[HISS] regular Si-Si bond with added S near the interface of SiO2 on Si(001), 0.2 Å into the amorphous SiO2 from interface 2 (remark: one site in one model; a metastable level in HSE06; includes a wider rearrangement of the stack; the same calculation in HSE06 missed its lab check): transition level above valence band of Si (+2/+1) = 0.15 eV
[HSE06] O vacancy near the interface of HfO2 on SiO2 on Si(001), 1.7 Å into the amorphous SiO2 from interface 3, the second interface of SiO2 with HfO2, at a site bonded to 2 Si (remark: one site in one model; not converged with the cell's size; this method missed its lab check): transition level above valence band of Si (+2/0) = 0.03 eV, transition level below conduction band of Si (+2/0) = 1.10 eV, transition level above valence band of amorphous HfO2 (+2/0) = 3.25 eV, transition level below conduction band of amorphous HfO2 (+2/0) = 2.31 eV, transition level above valence band of amorphous SiO2 (+2/0) = 3.86 eV, transition level below conduction band of amorphous SiO2 (+2/0) = 3.61 eV
[HSE06] an O vacancy near the interface of Hf0.5Zr0.5O2/SiO2 on Si(001), 1.3 Å into the amorphous SiO2 from interface 4, the lower (001) face of Si against SiO2, at a site bonded to 2 Si (remark: one site in one model; a metastable level; this method missed its lab check): transition level above valence band of Si (+2/+1) = 0.21 eV, transition level below conduction band of Si (+2/+1) = 0.92 eV, transition level above valence band of amorphous Hf0.5Zr0.5O2 (+2/+1) = 3.50 eV, transition level below conduction band of amorphous Hf0.5Zr0.5O2 (+2/+1) = 1.81 eV, transition level above valence band of amorphous SiO2 (+2/+1) = 4.00 eV, transition level below conduction band of amorphous SiO2 (+2/+1) = 3.47 eV
[HISS] Si vacancy near the Si3N4/Si(001) interface, 3.8 Å into the Si from interface 1, at a site bonded to 4 Si (remark: one site in one model; the defect moves or rebonds away from this site; includes a wider rearrangement of the stack; the carrier is trapped on other atoms nearby; not converged with the cell's size; the same calculation in HSE06 missed its lab check): transition level above valence band of Si (+2/0) = 0.16 eV